## AlN in F-43m, Sb on Al's site at the intrinsic stacking fault on (111), charge 0, relative to its site in the bulk
HSE06 on r2SCAN geometries (VASP) results
remark: not checked against measurements
site energy (0.3 Å from the fault's middle towards the cation face, in hexagonal stacking): 0.449 eV
site energy (2.2 Å from the fault's middle towards the anion face, in hexagonal stacking): 0.151 eV
site energy (4.7 Å from the fault's middle towards the anion face, in cubic stacking): 0.014 eV

## Au in Fm-3m, Pt on Au's site at the coherent twin boundary on (111), referenced to the corresponding site in the bulk crystal
RPBE on rescaled r2SCAN geometries (VASP) results
remark: not checked against measurements
site energy (0.0 Å from the fault's middle, in hexagonal stacking): 0.032 eV
site energy (2.4 Å from the fault's middle, in cubic stacking): 0.020 eV